Computed values

Compound; Space group; Method; Total magnetic moment per atom [Bohr magnetons per atom]
LuRh3; Pm-3m, cubic; r2SCAN+rVV10; 0.00